Within harmonic transition-state theory on optB88-vdW//rev-vdW-DF2, the decomposition of Si2Cl6* to SiCl2SiCl3* + Cl* over silicon-terminated tetragonal MoSi2(112) with preadsorbed iodine (4.8 atoms/nm²) (A = 1.24 nm²) (remark: the same calculation in rev-vdW-DF2 missed its lab check on clean surfaces' barriers; the barrier may be too high, as the path starts above the reactants' lowest state; the surface itself rearranges; the layer rearranges into a higher form than its reference, and a lower one may exist; may be too fast, as any rise to the separated fragments isn't counted) is found to have a log10 k_f(200 °C) in s⁻¹ of -8.8, a log10 k_f(300 °C) in s⁻¹ of -5.2, a log10 k_f(400 °C) in s⁻¹ of -2.7 and a log₁₀ of the reaction probability per gas-surface collision at 300 °C, without blocking by the layer of -17.6. Within r²SCAN with HSE06 band edges, an O interstitial defect (O_i) in ordered In0.5Al0.5P (space group #115) (under the most favourable growth conditions for the dopant, Δμ_O = -4.52 eV relative to the elemental phase) (remark: a lower state may be missing; not checked against measurements) is found to have a defect formation energy at the valence band maximum (q = 0) of 2.36 eV, a defect formation energy at the valence band maximum (q = -2) of 5.72 eV and a formation energy with the Fermi level at midgap of 2.36 eV. Within r2SCAN, an O atom (bonded to 2 Ga and 1 Zn at 1.82 to 2.01 Å) in amorphous indium gallium zinc oxide with an atomic ratio of In:Ga:Zn = 2:1:2 (quenched, defect-free, sample ID 5) (remark: such values missed their lab check; a learned potential made the glass) is found to have a C_Q (e²qQ/h) of ¹⁷O of 5.56 MHz and an EFG asymmetry parameter η of 0.26. Within r2SCAN, an α-In2Se3-type monolayer of In2SeTe2 (Se-In-Te-In-Te from the bottom) (the polar form is the one with its fourfold metal below, in a form with sixfold metals and the middle anion off-centre, on its own relaxed lattice) (remark: not checked against measurements; rough, as the gap is nearly or fully closed) is found to have an energy difference ΔE with respect to the polar phase of 27.21 meV per 5-atom cell. gaseous AlCpH2 (name: (cyclopentadienyl)dihydridoaluminium) was studied in binary-encounter-Bethe (BEB) theory on G0W0 levels//ωB97X-D3(BJ) (remark: not checked against measurements), where its total electron impact ionisation cross-section at 10 eV equals 0.311 Å², its total electron impact ionisation cross-section at 12 eV equals 1.17 Å², its total electron impact ionisation cross-section at 15 eV equals 3.08 Å², its total electron impact ionisation cross-section at 20 eV equals 6.67 Å², its total electron impact ionisation cross-section at 30 eV equals 11.6 Å² and its total electron impact ionisation cross-section at 50 eV equals 15.2 Å². The reaction O-InMe2* + H2Se → O-InMe(SeH)* + CH4 (co-reactant's ligand exchange; following O-H* + InMe3 → O-InMe2* + CH4; the grafted In is bonded to one O and one OH of the surface) on α-cristobalite SiO2(101) with a single-silanol density of 4.9 nm⁻² (simulation cell of area 1.63 nm²) was studied in rev-vdW-DF2//r²SCAN+rVV10 (remark: not checked against measurements), where its reactant adsorption energy (negative if bound) equals -0.41 eV, its overall reaction energy ΔE (isolated reactants → isolated products) equals -1.32 eV, its reaction energy from separated reactants to separated products at the most favorable site found equals -1.44 eV, its ΔE_rxn from separated reactants to products still adsorbed on the surface equals -1.44 eV and its gaseous product desorption energy equals 0.11 eV. An F atom (in F4Ta; bonded to Ta, and to Hf of the surface; F-Ta 2.00 Å, F-surface Hf 2.20 Å) of reacted TaF5 (split into F4Ta (on Hf and O) and F (on Hf)) on HfO2(-111) (monoclinic, clean surface) (0.76 nm⁻² coverage) was studied in HSE06 ΔSCF on r²SCAN+rVV10 geometries (remark: its lab check passed, but had no case like this; other products may be lower), where its binding energy E_b of the fluorine 1s level with respect to the vacuum level of the surface without adsorbates (calibrated to one measured line) equals 690.71 eV. Within r2SCAN, an In atom (bonded to 5 O; 2.68 Å from the defect) at interstitial H (charge +1; as a hydroxyl; nearest metals Ga at 2.2 Å, Zn at 2.4 Å, Zn at 2.4 Å, Zn at 2.5 Å and In at 2.7 Å) in a-InGaZnO4 (cooling rate 3 K/ps) (remark: such values missed their lab check, which had only other elements; a learned potential made the glass) is found to have a ¹¹⁵In NMR quadrupolar coupling parameter C_Q of 288 MHz and an EFG asymmetry parameter η of 0.29.